Calculated properties

We ran r2SCAN+rVV10 on rock salt ErBi and found that its permittivity at 633 nm (ε1) is 9.8 and its permittivity at 633 nm (ε2) is 13. We ran r²SCAN on SrCd(SeO3)2 in P21/c and found that its hole mass (at 24° from a) is 3.0 m_e, its hole mass (at 21° from [101]) is 6.5 m_e and its hole mass (along b) is 9.7 m_e.